Calculated properties

crystal & system & method & remark & net spin magnetization summed over all C sites [electrons] & net spin magnetization summed over all F sites [electrons] & net spin magnetization summed over all Mg sites [electrons] & net spin magnetization summed over all Si sites [electrons] \\
\hline
4H-SiC & pair made of a substitutional F impurity at the C site and a substitutional Mg impurity at the Si site, 4H phase, S = 1/2 center at the C h site and Si k site, net charge 0 e, local symmetry close to C1 & DD-PBE0 on HSE06 geometries & this charge is never the stable one & 0.23 & 0.11 & 0.03 & 0.63 \\